First-principles data

1. STi₂ (P6₃/mmc, #194): BEEF-vdW theoretical VBM–CBM gap 0.00 eV [measured: STi2 (Pnnm): band gap = 0 eV (metallic, no gap)]
2. CSi (P4₂/mnm, #136), -1.6% (001) biaxial strain: TASK theoretical VBM–CBM gap 2.88 eV [measured: unstrained CSi (6H, P63mc): band gap = 3.03 eV (0 K, indirect)]
3. I₄OW (P1̄, #2): HISS+SOC (remark: doubtful: so small a gap may close between the k-points) theoretical VBM–CBM gap 0.08 eV
4. Cu₄ScSn (F4̄3m, #216): GAM theoretical VBM–CBM gap 0.00 eV
5. CdK₂SiTe₄ (I4̄2m, #121), +2.4% shear deformation between [110] and [001]: r²SCAN+D4 theoretical VBM–CBM gap 1.43 eV
6. CGe₃ (P3̄m1, #164): TPSS theoretical VBM–CBM gap 0.00 eV
7. Ca₂O₄Pt (Imma, #74): HSE06 hybrid DFT theoretical VBM–CBM gap 2.72 eV
8. Ni₄S₃Te (Pm, #6), keeping the Be₄TeS₃ lattice: optB86b-vdW theoretical VBM–CBM gap 0.00 eV
9. LaLu3S4F4 (Imm2): DFT-LDA theoretical VBM–CBM gap 2.04 eV
10. TaWSi2 (Pm), on the lattice of TaWAl2: WC theoretical VBM–CBM gap 0.00 eV
11. S₃Se₃Sn₂V (P3m1, #156), at a pressure of 1 GPa: r²SCAN+rVV10 theoretical VBM–CBM gap 0.00 eV
12. Al₂PSb (P4̄m2, #115), +2% (110) biaxial strain: optPBE-vdW theoretical VBM–CBM gap 0.62 eV
13. NiV₄ (C2/m, #12), keeping the V₄Rh lattice: r²SCAN+rVV10 theoretical VBM–CBM gap 0.00 eV
14. Ge₃Si₃Sn₄ (Cm, #8): HSE06 hybrid DFT theoretical VBM–CBM gap 0.51 eV
15. HgMg₂S₄Zn (I4̄2m, #121): HSE06 hybrid DFT theoretical VBM–CBM gap 2.81 eV
16. GeRu₄Si₃ (R3, #146), at a pressure of 2 GPa: HISS theoretical VBM–CBM gap 0.95 eV
17. AgAlY (P6₃/mmc, #194), keeping the MgYAl lattice: HSEsol+SOC theoretical VBM–CBM gap 0.00 eV
18. HfSe₆TaTi (P3m1, #156): HSE06 hybrid DFT theoretical VBM–CBM gap 0.00 eV
19. GaAlN2 (I-42d), +2.4% biaxial strain in the (100) plane, other dimensions held: HSE06 hybrid DFT theoretical VBM–CBM gap 3.81 eV
20. BaAlGaSe4 (Ama2): rev-vdW-DF2 theoretical VBM–CBM gap 2.29 eV
21. Co₄MgSe₃Te₂ (P1, #1): HSE06 hybrid DFT theoretical VBM–CBM gap 0.00 eV
22. MgTe₂Zn (P4̄m2, #115), under uniaxial strain of -2.4% in the [001] direction: HSE06 hybrid DFT theoretical VBM–CBM gap 2.42 eV
23. Se₃Sr (P4̄2₁m, #113): DFT (PBEsol) theoretical VBM–CBM gap 1.02 eV
24. GaSiTe (C2/m, #12): vdW-DF theoretical VBM–CBM gap 0.69 eV
25. MgP₂Sn (I4̄2d, #122): DFT-LDA theoretical VBM–CBM gap 1.13 eV
26. Rh₂Ru₄TaTi (P4/mmm, #123): HSE06 hybrid DFT theoretical VBM–CBM gap 0.00 eV
27. zinc-blende GaN, +2.4% (110) biaxial strain: HSE06 hybrid DFT theoretical VBM–CBM gap 2.61 eV [measured: unstrained GaN (zincblende, F-43m): band gap = 3.3 eV (low temperature)]
28. NTi₂Zn MAX phase: vdW-DF-cx theoretical VBM–CBM gap 0.00 eV
29. Al₃BN₂P₂ (P4̄m2, #115), at a pressure of 8 GPa: PBE0-1/3 theoretical VBM–CBM gap 2.23 eV
30. CaInLa₂S (P4/mmm, #123): HSE06 hybrid DFT theoretical VBM–CBM gap 0.00 eV
31. AgLiO₄Sr₂ (P4/mmm, #123): HSE06 hybrid DFT theoretical VBM–CBM gap 2.34 eV
32. LaAgZn2 (F-43m), on the lattice of ScAgZn2: LDA+SOC theoretical VBM–CBM gap 0.00 eV